Computed values

| compound | theory | remark | log10 k_b (s⁻¹ per site, unit coverages) at 300 °C |
|---|---|---|---|
| the reaction Zn(C2H5)2* + WOF4* → Zn(C2H5)2F* + WOF3* on W(110) | harmonic transition-state theory on rev-vdW-DF2 | this method missed its lab check on barriers; an adsorbate has partly split; only an estimate, as no saddle converged; further bonds break past the saddle | -11.8 |